Simulation summary

MACE-MPA-0 (machine-learned potential) gives O4Pb2Tc (I4/mmm, #139) a lowest optical phonon at the zone centre (negative if imaginary) of -83.38 cm⁻¹. DFT (r2SCAN) gives ordered Rb0.5K0.5HSO3 (P1, #1) (uniaxially strained by +3% along [001]) a volume of 14 Å³/atom. MACE-MPA-0 (machine-learned potential) predicts that AlC4Ta3 (C2/m, #12) has a lowest optical phonon at the zone centre (negative if imaginary) of 96.31 cm⁻¹. SevenNet-0 (machine-learned potential) gives ordered KZn1.5Cd2.5PAs2 (Fmm2, #42) an energy of formation of -0.2 eV/atom. SevenNet-l3i5 (machine-learned potential) predicts that Co3Zr (Pm-3m, #221) has a longitudinal speed of sound in a polycrystal of 5.302 km/s, a transverse speed of sound in a polycrystal of 2.248 km/s and an elastic Debye temperature of 320.0 K. sX-LDA predicts that In3GaAl6As6Sb4 (C2) (+2% uniaxial strain along [100]) has a computed smallest direct gap of 0.927 eV. rVV10 predicts that C14H14N4O6 (P-1, #2) (uniaxially strained by -1.5% along [100]) (remark: without LO-TO splitting) has a top optical phonon of 3320 cm-1. DD-PBE0 gives CaO6PbSe (P312, #149) a computed smallest direct gap of 3.811 eV.